First-principles data

According to r²SCAN ΔSCF on r²SCAN+rVV10 geometries, an O atom (bonded to C, and to 2 Mo of the surface) of intact adsorbed CO2 on Mo(110) surface with a 1/2 ML (2×1) oxygen overlayer in threefold sites (coverage 0.89 per nm²) has a core-level O 1s binding energy (from the Fermi level, calibrated to one measured line) of 531.12 eV.
At the PBEsol ΔSCF on r²SCAN+rVV10 geometries level, a surface O atom (bonded to H and Al, and to Al of the adsorbate; level with the adsorbate-free surface's top heavy atom) beside intact adsorbed AlMe2(OiPr) on amorphous Al2O3 with 7.2 OH per nm² (coverage 0.90 per nm²) (remark: its lab check passed, but had no case like this; one small patch, and a learned potential made the glass; the surface is metastable, as it has a lower form; a bond of the surface opens) shows a core-level O 1s binding energy (from the vacuum level of the adsorbate-free surface, calibrated to one measured line) of 538.20 eV and a core-level O 1s binding-energy shift (relative to the substrate's own line) of 2.16 eV.